DFT results

lithium nickel chloride (Li5NiCl8) (Cmmm, orthorhombic) by r²SCAN+U shifted to the HSE06 gap => computed onset above band gap 0.38 eV, onset of direct absorption at 10 per μm 1.82 eV, direct absorption at 589 nm 18 per μm, efficiency of an ideal solar cell 0.5 μm thick by direct absorption 25.7 %
scandium indium sulfide (ScInS2) (R3m, rhombohedral) by r²SCAN shifted to the HSE06 gap => computed onset above band gap 1.34 eV, onset of direct absorption at 10 per μm 2.28 eV, direct absorption at 589 nm 0.00 per μm, efficiency of an ideal solar cell 0.5 μm thick by direct absorption 5.2 %
Cs2WBr2F4 (I4/mmm, tetragonal) by r²SCAN+U+rVV10 shifted to the HSE06 gap => computed onset above band gap 1.41 eV, onset of direct absorption at 10 per μm 5.23 eV, direct absorption at 589 nm 0.00 per μm, efficiency of an ideal solar cell 0.5 μm thick by direct absorption 0.1 %
calcium bismuth sulfide (CaBi2S4) (Pnma, orthorhombic) by r²SCAN+rVV10 shifted to the HSE06 gap => computed onset above band gap 0.34 eV, onset of direct absorption at 10 per μm 2.91 eV, direct absorption at 589 nm 0.00 per μm, efficiency of an ideal solar cell 0.5 μm thick by direct absorption 12.3 %
Ba3Gd2IrO9 (P-3m1) by r²SCAN shifted to the HSE06 gap => computed onset above band gap 0.15 eV, onset of direct absorption at 10 per μm 2.70 eV, direct absorption at 589 nm 8.1 per μm, efficiency of an ideal solar cell 0.5 μm thick by direct absorption 24.9 %
potassium gadolinium copper sulfide (K2Gd4Cu4S9) (C2/m, monoclinic) by r²SCAN shifted to the HSE06 gap => computed onset above band gap 0.95 eV, onset of direct absorption at 10 per μm 3.08 eV, direct absorption at 589 nm 0.42 per μm, efficiency of an ideal solar cell 0.5 μm thick by direct absorption 10.2 %
cobalt vanadium bromide (CoVBr6) (C2/m, monoclinic) by r²SCAN+U+rVV10 shifted to the HSE06 gap => computed onset above band gap 0.18 eV, onset of direct absorption at 10 per μm 1.77 eV, efficiency of an ideal solar cell 0.5 μm thick by direct absorption 26.2 %
rubidium lanthanum protactinium sulfide (Rb3La3PaS8) (R-3m, rhombohedral) by r²SCAN+rVV10 shifted to the HSE06 gap => computed onset above band gap 0.21 eV, onset of direct absorption at 10 per μm 4.62 eV, direct absorption at 589 nm 1.4 per μm, efficiency of an ideal solar cell 0.5 μm thick by direct absorption 14.7 %